O2 adsorbate on the (0001) surface of α-quartz SiO2 with a geminal silanol coverage of 9.7 per nm², coverage 0.70 per nm², intact
functional: RPBE-D3//r2SCAN+rVV10
remark: the same calculation in r2SCAN+rVV10 missed its lab check
adsorption energy (negative if bound): -0.09 eV

CH3CHNCH3 on Si-terminated MnP-type RhSi(011), axes b < a < c
functional: RPBE//rev-vdW-DF2
remark: the same calculation in rev-vdW-DF2 missed its lab check
adsorption energy (negative if bound): -0.63 eV
formation energy (against CH4(g), NH3(g) and H2(g)): 3.17 eV

GaMe3 adsorbed on amorphous Si3N4 with 4.3 NH2 and 4.3 NH per nm², coverage 0.86 per nm², intact
functional: ωB97M-V//r2SCAN+rVV10
remark: not checked against measurements; one small patch, and a learned potential made the glass; the surface is metastable, as it has a lower form
adsorption energy (negative if bound): -1.26 eV

GaMe3 adsorbed on a free monolayer of MoS2, with one top S in 16 missing, coverage 0.72 per nm², intact
functional: rev-vdW-DF2//r2SCAN+rVV10
remark: not checked against measurements
adsorption energy (negative if bound): -0.54 eV